Calculated properties

* polar orthorhombic (Pca21) HfO2 with Co on 6.25% of the cation sites and compensating vacancies on 3.12% of the O sites, stress-free, one quasi-random Hf30Co2O62 cell, single domain, axis 1 the long one and 3 along the polarization as counted from fluorite: r2SCAN+rVV10 (remark: not checked against measurements) e33 piezoelectric coefficient -1.16 C/m2, e31 piezoelectric coefficient -1.39 C/m2, e32 piezoelectric coefficient -1.44 C/m2, e15 piezoelectric coefficient -0.22 C/m2, e24 piezoelectric coefficient 0.54 C/m2
* polar orthorhombic Hf₀.₅Zr₀.₅O₂ (space group 29) with cation-site Gd at 6.25% and compensating O vacancies on 1.56% of the O sublattice, (111)-oriented film, ε = -1% (biaxial), one Hf₁₅Zr₁₅Gd₂O₆₃ special quasirandom structure, monodomain, x1 along the long cell axis, x3 along P referenced to fluorite: DFT (LDA) (remark: not checked against measurements) e33 piezoelectric coefficient -1.76 C/m2, e31 piezoelectric coefficient -0.78 C/m2, e32 piezoelectric coefficient -1.54 C/m2, e15 piezoelectric coefficient -0.07 C/m2, e24 piezoelectric coefficient 0.76 C/m2
* wurtzite AlN co-doped with Mg (16.7% of cation sites) and Ti (16.7% of cation sites), (0001) monodomain film, in-plane biaxial strain 0%, a single quasi-random Al₃₂Mg₈Ti₈N₄₈ configuration: DFT-PBEsol (remark: not checked against measurements) e33 piezoelectric coefficient 1.98 C/m2, e31 piezoelectric coefficient -0.63 C/m2, e15 piezoelectric coefficient -0.25 C/m2, e31,eff of a substrate-clamped thin film -1.63 C/m2
* polar orthorhombic ZrO₂ (space group 29) with cation-site Pb at 6.25% and compensating O vacancies on 3.12% of the O sublattice, fully relaxed (zero stress), one Zr₃₀Pb₂O₆₂ SQS realization, single ferroelectric domain, Voigt axes 1 ∥ long lattice vector and 3 ∥ P counted from fluorite: DFT-PBEsol (remark: not checked against measurements) e33 piezoelectric coefficient -1.38 C/m2, e31 piezoelectric coefficient -1.56 C/m2, e32 piezoelectric coefficient -1.95 C/m2, e15 piezoelectric coefficient -0.23 C/m2, e24 piezoelectric coefficient 0.70 C/m2
* wurtzite AlN with Ca on 16.7% of the cation sites and Si on 16.7% of the cation sites, (0001) film at +2% biaxial strain, one quasi-random Al32Ca8Si8N48 cell, single domain: DFT (r2SCAN) (remark: not checked against measurements) e33 piezoelectric coefficient 1.38 C/m2, e31 piezoelectric coefficient -0.38 C/m2, e15 piezoelectric coefficient -0.18 C/m2, e31,eff of a substrate-clamped thin film -0.88 C/m2
* Sc-doped wurtzite GaN with Sc on 16.7% of cation sites, (0001) monodomain film, in-plane biaxial strain +3%, a single quasi-random Ga₄₀Sc₈N₄₈ configuration: DFT (LDA) (remark: not checked against measurements) e33 piezoelectric coefficient 1.99 C/m2, e31 piezoelectric coefficient -0.30 C/m2, e15 piezoelectric coefficient -0.15 C/m2, e31,eff of a substrate-clamped thin film -1.15 C/m2
* polar orthorhombic Hf₀.₅Zr₀.₅O₂ (space group 29) with cation-site Al at 18.8% and compensating O vacancies on 4.69% of the O sublattice, fully relaxed (zero stress), one Hf₁₃Zr₁₃Al₆O₆₁ SQS realization, single ferroelectric domain, Voigt axes 1 ∥ long lattice vector and 3 ∥ P counted from fluorite: r2SCAN+rVV10 (remark: not checked against measurements) e33 piezoelectric coefficient -1.42 C/m2, e31 piezoelectric coefficient -0.72 C/m2, e32 piezoelectric coefficient -0.91 C/m2, e15 piezoelectric coefficient 0.00 C/m2, e24 piezoelectric coefficient 0.43 C/m2
* wurtzite AlN with Er on 4.17% of the cation sites, stress-free, one quasi-random Al46Er2N48 cell, single domain: DFT (r2SCAN) (remark: not checked against measurements) e33 piezoelectric coefficient 1.53 C/m2, e31 piezoelectric coefficient -0.60 C/m2, e15 piezoelectric coefficient -0.32 C/m2, e31,eff of a substrate-clamped thin film -1.07 C/m2
* polar orthorhombic (Pca21) ZrO2 with Ca on 6.25% of the cation sites and W on 6.25% of the cation sites, stress-free, one quasi-random Zr28Ca2W2O64 cell, single domain, axis 1 the long one and 3 along the polarization as counted from fluorite: DFT-PBEsol (remark: not checked against measurements) e33 piezoelectric coefficient -1.64 C/m2, e31 piezoelectric coefficient -1.90 C/m2, e32 piezoelectric coefficient -1.78 C/m2, e15 piezoelectric coefficient -0.27 C/m2, e24 piezoelectric coefficient 0.79 C/m2
* Y–Ge co-doped polar o-phase ZrO₂ (Pca2_1) with Y on 12.5% and Ge on 6.25% of cation sites, compensated by vacancies on 3.12% of O sites, fully relaxed (zero stress), one Zr₂₆Y₄Ge₂O₆₂ SQS realization, single ferroelectric domain, Voigt axes 1 ∥ long lattice vector and 3 ∥ P counted from fluorite: r2SCAN+rVV10 (remark: not checked against measurements; the polar phase is strongly distorted; functionals disagree widely) e33 piezoelectric coefficient -0.65 C/m2
* wurtzite GaN co-doped with Be (4.17% of cation sites) and Ti (4.17% of cation sites), fully relaxed, single Ga₄₄Be₂Ti₂N₄₈ SQS, single domain: DFT-PBEsol (remark: not checked against measurements) e33 piezoelectric coefficient 0.74 C/m2, e31 piezoelectric coefficient -0.38 C/m2, e15 piezoelectric coefficient -0.25 C/m2, e31,eff of a substrate-clamped thin film -0.58 C/m2
* wurtzite Al₀.₆₇Sc₀.₃₃N co-doped with Zn (2.08% of cation sites) and Hf (2.08% of cation sites), fully relaxed, single Al₃₀Sc₁₆HfZnN₄₈ SQS, single domain: DFT (LDA) (remark: not checked against measurements) e33 piezoelectric coefficient 2.99 C/m2, e31 piezoelectric coefficient -0.82 C/m2, e15 piezoelectric coefficient -0.25 C/m2, e31,eff of a substrate-clamped thin film -3.19 C/m2
* polar orthorhombic (Pca21) ZrO2 with La on 3.12% of the cation sites and Cl on 1.56% of the anion sites, stress-free, one quasi-random Zr31LaO63Cl cell, single domain, axis 1 the long one and 3 along the polarization as counted from fluorite: DFT (LDA) (remark: not checked against measurements) e33 piezoelectric coefficient -1.76 C/m2, e31 piezoelectric coefficient -1.33 C/m2, e32 piezoelectric coefficient -1.72 C/m2, e15 piezoelectric coefficient -0.21 C/m2, e24 piezoelectric coefficient 0.71 C/m2
* polar orthorhombic (Pca21) Hf0.5Zr0.5O2 with Tb on 12.5% of the cation sites and compensating vacancies on 3.12% of the O sites, stress-free, one quasi-random Hf14Zr14Tb4O62 cell, single domain, axis 1 the long one and 3 along the polarization as counted from fluorite: DFT (LDA) (remark: not checked against measurements; functionals disagree widely) e33 piezoelectric coefficient -0.87 C/m2
* polar orthorhombic (Pca21) HfO2 with Al on 6.25% of the cation sites, Si on 3.12% of the cation sites and compensating vacancies on 1.56% of the O sites, stress-free, one quasi-random Hf29Al2SiO63 cell, single domain, axis 1 the long one and 3 along the polarization as counted from fluorite: r2SCAN+rVV10 (remark: not checked against measurements) e33 piezoelectric coefficient -1.66 C/m2, e31 piezoelectric coefficient -1.98 C/m2, e32 piezoelectric coefficient -1.55 C/m2, e15 piezoelectric coefficient -0.50 C/m2, e24 piezoelectric coefficient 0.83 C/m2
* wurtzite AlN co-doped with Mg (8.33% of cation sites) and Si (8.33% of cation sites), fully relaxed, single Al₄₀Mg₄Si₄N₄₈ SQS, single domain: r2SCAN+rVV10 (remark: not checked against measurements) e33 piezoelectric coefficient 1.49 C/m2, e31 piezoelectric coefficient -0.59 C/m2, e15 piezoelectric coefficient -0.32 C/m2, e31,eff of a substrate-clamped thin film -1.02 C/m2
* Pca2₁ HfO₂ with Sc on 6.25% and W on 3.12% of the cation sites, fully relaxed (zero stress), one Hf₂₉Sc₂WO₆₄ SQS realization, single ferroelectric domain, Voigt axes 1 ∥ long lattice vector and 3 ∥ P counted from fluorite: hybrid DFT (HSE06) (remark: not checked against measurements) e33 piezoelectric coefficient -1.40 C/m2, e31 piezoelectric coefficient -2.27 C/m2, e32 piezoelectric coefficient -1.54 C/m2, e15 piezoelectric coefficient -0.38 C/m2, e24 piezoelectric coefficient 0.52 C/m2
* wurtzite AlN co-doped with Li (2.08% of cation sites) and Ti (4.17% of cation sites), fully relaxed, single Al₄₅Ti₂LiN₄₈ SQS, single domain: DFT-PBEsol (remark: not checked against measurements) e33 piezoelectric coefficient 1.72 C/m2, e31 piezoelectric coefficient -0.63 C/m2, e15 piezoelectric coefficient -0.32 C/m2, e31,eff of a substrate-clamped thin film -1.23 C/m2
* polar orthorhombic (Pca21) HfO2 with N on 3.12% of the anion sites and F on 3.12% of the anion sites, unstressed Hf₃₂O₆₀N₂F₂ supercell, single-domain, long axis labelled 1, positive 3 along the polarization relative to the fluorite parent phase: r2SCAN+rVV10 (remark: not checked against measurements) e33 piezoelectric coefficient -1.11 C/m2, e31 piezoelectric coefficient -1.50 C/m2, e32 piezoelectric coefficient -1.36 C/m2, e15 piezoelectric coefficient -0.23 C/m2, e24 piezoelectric coefficient 0.58 C/m2
* wurtzite GaN with Sc on 33.3% of the cation sites, with the dopants confined to every second basal plane, stress-free, Ga32Sc16N48 cell, single domain: hybrid DFT (HSE06) (remark: not checked against measurements) e33 piezoelectric coefficient 1.27 C/m2, e31 piezoelectric coefficient -0.41 C/m2, e15 piezoelectric coefficient -0.29 C/m2, e31,eff of a substrate-clamped thin film -0.97 C/m2
* wurtzite GaN with Zn on 12.5% of the cation sites and compensating vacancies on 4.17% of the N sites, stress-free, one quasi-random Ga42Zn6N46 cell, single domain: DFT (LDA) (remark: not checked against measurements) e33 piezoelectric coefficient 0.81 C/m2, e31 piezoelectric coefficient -0.47 C/m2, e15 piezoelectric coefficient -0.32 C/m2, e31,eff of a substrate-clamped thin film -0.69 C/m2
* wurtzite AlN co-doped with Be (8.33% of cation sites) and Ti (8.33% of cation sites), fully relaxed, single Al₄₀Be₄Ti₄N₄₈ SQS, single domain: r2SCAN+rVV10 (remark: not checked against measurements) e33 piezoelectric coefficient 1.76 C/m2, e31 piezoelectric coefficient -0.52 C/m2, e15 piezoelectric coefficient -0.21 C/m2, e31,eff of a substrate-clamped thin film -1.15 C/m2
* wurtzite AlN co-doped with In (12.5% of cation sites) and Gd (12.5% of cation sites), fully relaxed, single Al₃₆In₆Gd₆N₄₈ SQS, single domain: hybrid DFT (HSE06) (remark: not checked against measurements) e33 piezoelectric coefficient 1.58 C/m2, e31 piezoelectric coefficient -0.65 C/m2, e15 piezoelectric coefficient -0.40 C/m2, e31,eff of a substrate-clamped thin film -1.26 C/m2
* wurtzite AlN co-doped with Li (8.33% of cation sites) and Ta (8.33% of cation sites), fully relaxed, single Al₄₀Li₄Ta₄N₄₈ SQS, single domain: r2SCAN+rVV10 (remark: not checked against measurements) e33 piezoelectric coefficient 2.20 C/m2, e31 piezoelectric coefficient -0.65 C/m2, e15 piezoelectric coefficient -0.25 C/m2, e31,eff of a substrate-clamped thin film -1.64 C/m2
* Pca2₁ HfO₂ with Y on 12.5% and Nb on 12.5% of the cation sites, fully relaxed (zero stress), one Hf₂₄Y₄Nb₄O₆₄ SQS realization, single ferroelectric domain, Voigt axes 1 ∥ long lattice vector and 3 ∥ P counted from fluorite: DFT (r2SCAN) (remark: not checked against measurements) e33 piezoelectric coefficient -1.58 C/m2, e31 piezoelectric coefficient -2.49 C/m2, e32 piezoelectric coefficient -1.79 C/m2, e15 piezoelectric coefficient -0.40 C/m2, e24 piezoelectric coefficient 0.75 C/m2
* Y-doped wurtzite Al₀.₆₇Sc₀.₃₃N with Y on 16.7% of cation sites, (0001) monodomain film, in-plane biaxial strain +3%, a single quasi-random Al₂₄Sc₁₆Y₈N₄₈ configuration: DFT (LDA) (remark: not checked against measurements) e33 piezoelectric coefficient 4.37 C/m2, e31 piezoelectric coefficient -1.15 C/m2, e15 piezoelectric coefficient -0.09 C/m2, e31,eff of a substrate-clamped thin film -5.43 C/m2
* Pca2₁ Hf₀.₅Zr₀.₅O₂ with Y on 12.5% and Nb on 12.5% of the cation sites, fully relaxed (zero stress), one Hf₁₂Zr₁₂Y₄Nb₄O₆₄ SQS realization, single ferroelectric domain, Voigt axes 1 ∥ long lattice vector and 3 ∥ P counted from fluorite: DFT (r2SCAN) (remark: not checked against measurements) e33 piezoelectric coefficient -1.76 C/m2, e31 piezoelectric coefficient -2.69 C/m2, e32 piezoelectric coefficient -2.06 C/m2, e15 piezoelectric coefficient -0.41 C/m2, e24 piezoelectric coefficient 0.77 C/m2
* B-doped wurtzite GaN with B on 4.17% of cation sites, (0001) monodomain film, in-plane biaxial strain 0%, a single quasi-random Ga₄₆B₂N₄₈ configuration: DFT (LDA) (remark: not checked against measurements) e33 piezoelectric coefficient 0.78 C/m2, e31 piezoelectric coefficient -0.45 C/m2, e15 piezoelectric coefficient -0.30 C/m2, e31,eff of a substrate-clamped thin film -0.64 C/m2
* B-doped wurtzite Ga₀.₇₅Sc₀.₂₅N with B on 16.7% of cation sites, fully relaxed, single Ga₂₈Sc₁₂B₈N₄₈ SQS, single domain: r2SCAN+rVV10 (remark: not checked against measurements) e33 piezoelectric coefficient 1.51 C/m2, e31 piezoelectric coefficient -0.59 C/m2, e15 piezoelectric coefficient -0.21 C/m2, e31,eff of a substrate-clamped thin film -1.29 C/m2
* polar orthorhombic HfO₂ (space group 29) with cation-site Gd at 12.5% and compensating O vacancies on 3.12% of the O sublattice, (111)-oriented film, ε = +2% (biaxial), one Hf₂₈Gd₄O₆₂ special quasirandom structure, monodomain, x1 along the long cell axis, x3 along P referenced to fluorite: DFT (r2SCAN) (remark: not checked against measurements; the polar phase is strongly distorted; functionals disagree widely) e33 piezoelectric coefficient -0.06 C/m2
* polar orthorhombic ZrO₂ (space group 29) with cation-site Ba at 9.38% and compensating O vacancies on 4.69% of the O sublattice, fully relaxed (zero stress), one Zr₂₉Ba₃O₆₁ SQS realization, single ferroelectric domain, Voigt axes 1 ∥ long lattice vector and 3 ∥ P counted from fluorite: hybrid DFT (HSE06) (remark: not checked against measurements; the polar phase is strongly distorted) e33 piezoelectric coefficient -1.01 C/m2, e31 piezoelectric coefficient -0.44 C/m2, e32 piezoelectric coefficient -1.10 C/m2, e15 piezoelectric coefficient 0.15 C/m2, e24 piezoelectric coefficient 0.38 C/m2
* Pca2_1 ZrO₂:Ge with 6.25% Ge on the cation sublattice and 1.56% uncompensated O vacancies on the O sublattice, fully relaxed (zero stress), one Zr₃₀Ge₂O₆₃ SQS realization, single ferroelectric domain, Voigt axes 1 ∥ long lattice vector and 3 ∥ P counted from fluorite: DFT-PBEsol (remark: not checked against measurements) e33 piezoelectric coefficient -1.80 C/m2, e31 piezoelectric coefficient -1.61 C/m2, e32 piezoelectric coefficient -1.82 C/m2, e15 piezoelectric coefficient -0.65 C/m2, e24 piezoelectric coefficient 0.91 C/m2